monoclinic SrScCuTe₃ in P2₁/m, #11, (010)-oriented surface, 6.3 Å film; r²SCAN+rVV10; electron affinity: 3.77 eV
monoclinic KGaSe₂ in C2/c, #15, (001)-oriented surface, 10.7 Å film; HISS; electron affinity: 2.45 eV
tetragonal MgTe (magnesium telluride) in P4₂/mnm, #136, (100)-oriented surface, 11.6 Å film; HSE06; electron affinity: 3.26 eV
tetragonal Sr₄PbSe₅ in I4/m, #87, (100)-oriented surface, 14.7 Å film; r2SCAN; electron affinity: 2.17 eV
tetragonal Na₄SnSe₄ in P-42₁c, #114, (001)-oriented surface, 10.9 Å film; HSE06; electron affinity: 3.67 eV
TlInSe, film, in (100) orientation,, about 11 Å thick (on the ordered crystal's own axes), with Ag for the outermost Tl; PBEsol; electron affinity: 3.94 eV
orthorhombic RbNa₂AuO₂ in Pnnm, #58, (001)-oriented surface, 10.1 Å film; HSE06; electron affinity: 1.73 eV
monoclinic PbSbO₂I in P2₁/m, #11, (110)-oriented surface, 11.0 Å film; HSE06; electron affinity: 3.20 eV
rhombohedral ZrSHBr in R3m, #160, free-standing 2D crystal, 2 layers; vdW-DF3-opt1 (remark: doubtful); electron affinity: 6.25 eV
monoclinic MnPdO₄ in C2/m, #12, free-standing 2D crystal, 2 layers; mTASK (remark: not the ground state); electron affinity: 5.96 eV
K3OBr in P4/mbm, (100) surface, 7.3 Å film; r²SCAN+D3(BJ)-ATM; electron affinity: 0.68 eV
InAsS₃, neutral S vacancy (next to 1 As and 2 In) in a sheet, 20-atom cell; HSEsol (remark: doubtful); electron affinity: 4.49 eV